Ga/V co-substituted HfO₂ (monoclinic, P21/c) with cation fractions of 9.38% and 9.38%, respectively (stress-free, one quasi-random Hf26Ga3V3O64 cell) was studied in DFT-LDA (remark: not checked against measurements), where its pseudocubic short-axis length equals 5.016 Å, its pseudocubic lattice parameter bpc, with apc ≤ bpc ≤ cpc equals 5.044 Å and its maximum pseudocubic lattice parameter equals 5.251 Å. Within r2SCAN meta-GGA, titanium-doped HfO₂, antipolar orthorhombic phase (Pbca), dopant concentration 6.25% of cation sites (clamped to the polar phase's (001) plane at 0% biaxial strain, in its own lowest orientation, one quasi-random Hf30Ti2O64 cell) (remark: not checked against measurements) is found to have a pseudocubic short-axis length of 4.988 Å, a pseudocubic lattice parameter bpc, with apc ≤ bpc ≤ cpc of 5.011 Å and a maximum pseudocubic lattice parameter of 5.242 Å. Within DFT-LDA, ZrO₂ (polar orthorhombic Pca2₁) doped with Y on 12.5% of the cation sublattice and charge-balanced by vacancies on 3.12% of O sites (clamped to the polar phase's (111) plane at 0% biaxial strain, in its own lowest orientation, one quasi-random Zr28Y4O62 cell) (remark: not checked against measurements) is found to have a pseudocubic short-axis length of 5.061 Å, a pseudocubic lattice parameter bpc, with apc ≤ bpc ≤ cpc of 5.108 Å and a maximum pseudocubic lattice parameter of 5.217 Å. Hf₀.₅Zr₀.₅O₂ in the antipolar Pbca structure, dual-substituted on the cation sublattice with 6.25% Ge and 6.25% Ti (stress-free, one quasi-random Hf14Zr14Ge2Ti2O64 cell) was studied in DFT-LDA (remark: not checked against measurements), where its pseudocubic short-axis length equals 4.930 Å, its pseudocubic lattice parameter bpc, with apc ≤ bpc ≤ cpc equals 4.990 Å and its maximum pseudocubic lattice parameter equals 5.155 Å. Zn:Hf₀.₅Zr₀.₅O₂ in the antipolar Pbca phase, 3.12 cation% Zn, with compensating V_O on 1.56% of O sites (clamped to the polar phase's (001) plane at 0% biaxial strain, in its own lowest orientation, one quasi-random Zr16Hf15ZnO63 cell) was studied in DFT (PBEsol) (remark: not checked against measurements), where its pseudocubic short-axis length equals 5.033 Å, its pseudocubic lattice parameter bpc, with apc ≤ bpc ≤ cpc equals 5.057 Å and its maximum pseudocubic lattice parameter equals 5.236 Å. Within r2SCAN meta-GGA, Pbca Hf₀.₅Zr₀.₅O₂ doped with 3.12% Si on the cation sublattice plus 3.12% uncompensated vacancies on the O sublattice (stress-free, one quasi-random Zr16Hf15SiO62 cell) (remark: not checked against measurements; an electronic state is unsure) is found to have a pseudocubic short-axis length of 5.025 Å, a pseudocubic lattice parameter bpc, with apc ≤ bpc ≤ cpc of 5.052 Å and a maximum pseudocubic lattice parameter of 5.253 Å. polar orthorhombic (Pca21) Hf₀.₅Zr₀.₅O₂ with Ti on 12.5% of the cation sites (clamped to the polar phase's (001) plane at +2% biaxial strain, in its own lowest orientation, one quasi-random Hf14Zr14Ti4O64 cell) was studied in DFT (PBEsol) (remark: not checked against measurements), where its pseudocubic short-axis length equals 4.949 Å, its pseudocubic lattice parameter bpc, with apc ≤ bpc ≤ cpc equals 5.092 Å and its maximum pseudocubic lattice parameter equals 5.330 Å. Within DFT-LDA, polar orthorhombic (Pca21) HfO₂ with La on 6.25% of the cation sites and Ta on 6.25% of the cation sites (clamped to the polar phase's (001) plane at 0% biaxial strain, in its own lowest orientation, one quasi-random Hf28La2Ta2O64 cell) (remark: not checked against measurements) is found to have a pseudocubic short-axis length of 5.017 Å, a pseudocubic lattice parameter bpc, with apc ≤ bpc ≤ cpc of 5.034 Å and a maximum pseudocubic lattice parameter of 5.203 Å. HfO₂ in the antipolar Pbca structure, dual-substituted on the cation sublattice with 3.12% Mg and 3.12% W (stress-free, one quasi-random Hf30MgWO64 cell) was studied in DFT (PBEsol) (remark: not checked against measurements), where its pseudocubic short-axis length equals 4.984 Å, its pseudocubic lattice parameter bpc, with apc ≤ bpc ≤ cpc equals 5.042 Å and its maximum pseudocubic lattice parameter equals 5.208 Å. Sc/P co-doped orthorhombic Pbcn HfO₂ with 9.38% Sc and 9.38% P on the cation sites (stress-free, one quasi-random Hf26Sc3P3O64 cell) was studied in r2SCAN+rVV10 (remark: not checked against measurements), where its pseudocubic short-axis length equals 4.857 Å, its pseudocubic lattice parameter bpc, with apc ≤ bpc ≤ cpc equals 5.093 Å and its maximum pseudocubic lattice parameter equals 5.554 Å. Within DFT (PBEsol), antipolar HfO₂ (orthorhombic, Pbca, No. 61) with cation-site occupancies of 12.5% Y and 6.25% Ti and a compensating O-site vacancy fraction of 3.12% (stress-free, one quasi-random Hf26Y4Ti2O62 cell) (remark: not checked against measurements) is found to have a pseudocubic short-axis length of 5.028 Å, a pseudocubic lattice parameter bpc, with apc ≤ bpc ≤ cpc of 5.093 Å and a maximum pseudocubic lattice parameter of 5.227 Å. antipolar orthorhombic (Pbca) HfO2 with Y on 12.5% of the cation sites and compensating vacancies on 3.12% of the O sites (clamped to the polar phase's (111) plane at 0% biaxial strain, in its own lowest orientation, one quasi-random Hf28Y4O62 cell) was studied in r2SCAN meta-GGA (remark: not checked against measurements), where its pseudocubic short-axis length equals 5.057 Å, its pseudocubic lattice parameter bpc, with apc ≤ bpc ≤ cpc equals 5.129 Å and its maximum pseudocubic lattice parameter equals 5.236 Å.